Simulation summary

RuCrSb2 (space group Pmc21), udud magnetic order; r2SCAN meta-GGA (remark: doubtful); ΔE relative to the FM-initialised state: 135.5 meV per Cr atom
CrTe2 (space group C2/m), uud state; WC (remark: doubtful); ΔE relative to the FM-initialised state: 44.95 meV per Cr atom
Cr2Al (space group P-3m1), uud state; r2SCAN meta-GGA (remark: doubtful: it includes the strain energy of another functional's geometry); ΔE relative to the FM-initialised state: -0.130 meV per Cr atom
Ag2CrO2 (space group P-3m1), spins 120° spiral; DFT-LDA (remark: doubtful); ΔE relative to the FM-initialised state: 15.38 meV per Cr atom
SrCuCrS3 (space group Cmcm), uud state; SCAN0 (remark: doubtful: the k-mesh, or the interpolation on it, may be too coarse); ΔE relative to the FM-initialised state: 13.28 meV per Cr atom
Ti3CrCN (space group Amm2), spins 120° spiral; r2SCAN meta-GGA (remark: doubtful); ΔE relative to the FM-initialised state: 10.51 meV per Cr atom
CrAsSe (space group Pca21), ++−− spin pattern; HSE06 hybrid DFT (remark: doubtful: the k-mesh, or the interpolation on it, may be too coarse); ΔE relative to the FM-initialised state: 40.45 meV per Cr atom
CrPt3 (space group P63/mmc), udud magnetic order; DFT-LDA (remark: doubtful); ΔE relative to the FM-initialised state: 12.16 meV per Cr atom
CrPd6Zn (space group P4/mmm), spin spiral, turn angle 120°; AM05 (remark: doubtful); ΔE relative to the FM-initialised state: -37.02 meV per Cr atom
CrPdP (space group P-62m), spins 120° order; r2SCAN meta-GGA (remark: doubtful); ΔE relative to the FM-initialised state: 244.8 meV per Cr atom
Sc2CrAuC (space group Cmmm), uud state; DFT-LDA (remark: doubtful: it includes the strain energy of another functional's geometry); ΔE relative to the FM-initialised state: 7.087 meV per Cr atom
Cr2CdC (space group Cm), uud state; rVV10 (remark: doubtful: it includes the strain energy of another functional's geometry); ΔE relative to the FM-initialised state: 0.019 meV per Cr atom
CaCrCoC2 (space group I-4m2), spins up-up-down; HSE06 hybrid DFT (remark: doubtful: it includes the strain energy of another functional's geometry); ΔE relative to the FM-initialised state: 19.67 meV per Cr atom
BaCrF6 (space group Fm-3m), spin spiral, turn angle 120°; DFT-LDA (remark: doubtful: it includes the strain energy of another functional's geometry); ΔE relative to the FM-initialised state: 3.894 meV per Cr atom